Simulation summary

* scheelite-type silver pertechnetate: r2SCAN stiffness coefficient c16 0.9 GPa
* Ta3RuN [Cmcm]: r2SCAN (remark: elastically unstable) stiffness coefficient c44 -15.4 GPa, stiffness coefficient c55 127 GPa, stiffness coefficient c66 139 GPa